Computed values

Q: What does r²SCAN give for scandium monogermanide(001) surface [Pnma, No. 62]?
A: The WF is 3.66 eV.

Q: What does r2SCAN+rVV10 give for Mg<sub>3</sub>CdS<sub>4</sub> [Cmmm, No. 65]?
A: The incompressibility is 83 GPa.

Q: What does r2SCAN+rVV10 give for Ag<sub>2</sub>In<sub>2</sub>TeSe<sub>3</sub> [C2, No. 5]?
A: The ΔE<sub>f</sub> is -0.45 eV/atom.

Q: What does r2SCAN+rVV10 give for CuHg2AlTe4 [I-42m]?
A: The volume is 30.6 Å3/atom.

Task: estimate the GGA-PBEsol result for Zr<sub>4</sub>AlC<sub>3</sub> [P6<sub>3</sub>/mmc, No. 194].
Answer: shear modulus 122 GPa and Young's modulus (Y) 294 GPa

Q: What does r²SCAN give for BaPt<sub>2</sub>SnSb(013) surface [P2<sub>1</sub>/m, No. 11]?
A: The surface energy is 0.73 J m⁻².

Q: What does r²SCAN give for V2Al [Fmmm]?
A: The crystal density is 5.14 g/cm³, the cohesive energy (E<sub>coh</sub>) is 4.50 eV/atom and the electronic DOS g(E<sub>F</sub>) is 0.72 per eV per atom.

Task: estimate the r²SCAN result for indium orthovanadate(101) surface [I4<sub>1</sub>/amd, No. 141].
Answer: surface energy 0.75 J m⁻²

Task: estimate the r²SCAN result for Zr2Mo2C3 [C2/m].
Answer: elongation of the equilibrium morphology 1.12, flatness of the minimum-surface-energy crystal shape 1.02, proportion of the equilibrium particle surface occupied by the dominant facet type 61.4 %, surface energy weighted by Wulff facet area fractions 2.04 J m⁻², E<sub>form</sub> (5 nm NP) -0.386 eV/atom and equilibrium morphology sphericity 0.85

Q: What does r²SCAN give for Pd<sub>5</sub>Cu<sub>2</sub>Au<sub>5</sub> [C2/m, No. 12]?
A: The ΔE<sub>f</sub> is -0.11 eV/atom.

Q: What does r2SCAN+rVV10 give for CrB-type YGe?
A: The ΔE<sub>f</sub> is -1.01 eV/atom.

Task: estimate the r²SCAN result for CaMg<sub>2</sub>Si<sub>2</sub> [P4/mmm, No. 123].
Answer: ΔE<sub>f</sub> -0.32 eV/atom

Task: estimate the r²SCAN result for GdNiGa<sub>4</sub> [Cmcm, No. 63].
Answer: volume 17.0 Å3/atom

Q: What does r²SCAN give for V2RuOs [Fm-3m]?
A: The volume is 13.6 Å3/atom.

Task: estimate the r²SCAN result for the neutral strontium vacancy (VSr) in Sr<sub>4</sub>Ag<sub>3</sub>In [Pmm2, No. 25].
Answer: total magnetic moment difference (cell with one vacancy minus perfect cell) 0.00 μ_B

Q: What does r2SCAN+rVV10 give for the (100) surface of InSbSe [C2/m]?
A: The surface energy is 0.16 J m⁻².